Simulation summary

Al(CH3CH(CH2)CH3)(acac) adsorbed on Al/Sc-terminated Al3Sc(111), acac: acetylacetonate / rev-vdW-DF2 / shortest bond from adsorbate Al to surface Al: 2.59 Å / shortest bond from adsorbate Al to surface Sc: 2.94 Å / shortest bond from adsorbate C to surface Sc: 2.63 Å / shortest bond from adsorbate O to surface Sc: 2.36 Å / shortest bond from adsorbate C to surface Al: 2.17 Å / shortest bond from adsorbate O to surface Al: 1.92 Å
Al in Fm-3m, Ru-Ru pair (Ru on Al's site), 108-site supercell / r²SCAN / Ru-Ru distance (in the most stable configuration found): 4.83 Å
theta-Al2O3 in C2/m, No. 12, aluminum–oxygen divacancy (V_{Al}–V_{O}), in its lowest form at each charge / r²SCAN (remark: the supercell may bias an open shell's anisotropy; not checked against measurements) / lowest principal value of the elastic dipole (positive if it expands the crystal) (charge 0): -9.7 eV / middle principal value of the elastic dipole (positive if it expands the crystal) (charge 0): -6.7 eV / highest principal value of the elastic dipole (positive if it expands the crystal) (charge 0): 3.7 eV
amorphous SiO2 surface bearing 4.1 OH groups per nm², MoO2Cl2 adsorbed on a full inhibitor layer of trimethoxy(propyl)silane (bound by Si(nPr)(OMe)3 + H* → SiC5H13O2* + CH4O; 2.8 per nm²), less one molecule per cell,, 1.45 nm² cell / transition-state theory on optB88-vdW//r2SCAN+rVV10 (remark: not checked against measurements; one patch of a glass that a learned potential made; the slab has a lower form; with estimated vibrations) / Arrhenius activation energy of molecular desorption (400 °C): 0.93 eV / log10 of the rate constant of molecular desorption in s⁻¹ (250 °C): 8.6 / log10 of the rate constant of molecular desorption in s⁻¹ (400 °C): 10.6 / log10 of the rate constant of molecular desorption in s⁻¹ (550 °C): 11.9
gas-phase dissociation MoO2Cl2(py) → MoOCl2(py) + O, py: pyridine / B2GP-PLYP-D3(BJ)//ωB97X-D3(BJ) (remark: not checked against measurements; a ground state's spin is unsure) / bond dissociation energy at 0 K: 5.91 eV
low-density a-InGaZnO4 (ρ = 4.75 g/cm³), O atom (bonded to 1 In, 1 Ga and 1 Zn; to 2 In, 1 Ga and 1 Zn without the defect; 3.03 Å from the defect) at interstitial H (charge +1; as a hydroxyl; nearest metals Ga at 2.5 Å, Ga at 2.5 Å, Zn at 2.6 Å, In at 2.9 Å and In at 3.2 Å) / r²SCAN (remark: not checked against measurements; a learned potential made the glass; the structure isn't a minimum in HSE06; without the cell's charged background, about 0.2 eV higher per unit of positive charge; with the core hole its sign may differ) / initial-state O 1s binding-energy shift (relative to its element's mean in the defect-free film): 0.31 eV / initial-state O 1s binding-energy shift (relative to the same atom without the defect): -0.13 eV
bilayer of WSSe (Se-W-S from the bottom) on WSSe (S-W-Se from the bottom) in AbA AbA stacking, sites lettered from the bottom, anions in capitals / rev-vdW-DF2 (remark: not checked against measurements; sensitive to the choice of valence shells) / energy relative to AbA BcB stacking: 65.40 meV per unit cell / interlayer spacing between the facing atomic planes: 3.803 Å
NH2/NH-terminated β-Si3N4(0001) (6.0 NH2/nm², 6.0 NH/nm²), etch step (*N)2(*NH)SiH + HF(g) → (*N)2SiHF···*NH2 (HF adding across the Si-N back bond (to *NH)), 1.50 nm² cell / HSE06-D3(BJ)//r2SCAN+rVV10 with a ωB97M-V cluster correction (remark: not checked against measurements) / adsorption energy before reaction (negative if bound): -0.71 eV / reaction energy (from the separated reactants to the product): 0.07 eV
an interstitial O2 molecule in amorphous In-Ga-Zn oxide (In:Ga:Zn = 2:1:3), at a site beside a void where it rests at charge 0 as a triplet O2 molecule, with O bonded to Zn at 2.32 Å, and O bonded to Zn at 2.35 Å / HSE06 (relaxed in HSE06) (remark: a learned potential made the glass; not checked against measurements, and a related check on crystals missed; one site in one model; includes a lasting rearrangement of the glass) / effective correlation energy U: 0.01 eV
the reaction BO* → B* + O* on Al-terminated RuAl(100) / harmonic transition-state theory on rev-vdW-DF2 (remark: this method missed its lab check on barriers) / log10 of the forward rate constant in s⁻¹ (200 °C): -7.1 / log10 of the forward rate constant in s⁻¹ (300 °C): -3.7 / log10 of the forward rate constant in s⁻¹ (400 °C): -1.2 / log10 of the backward rate constant in s⁻¹ (300 °C, per site at unit coverages): 8.7
an O vacancy in amorphous Ga2O3, mean over sites / DD-PBE0 (remark: a learned potential made the glass; not checked against measurements) / lowest single-hop barrier (charge +2, the vacancy moves): 0.61 eV
an isolated pair of neutral Ru and Pt atoms, lowest electronic state found, spin-unrestricted / scalar-relativistic r2SCAN / expectation value of S² (1.5 Å apart): 2.01 / expectation value of S² (1.6 Å apart): 2.01 / expectation value of S² (1.8 Å apart): 6.02 / expectation value of S² (2 Å apart): 6.03 / expectation value of S² (2.2 Å apart): 6.03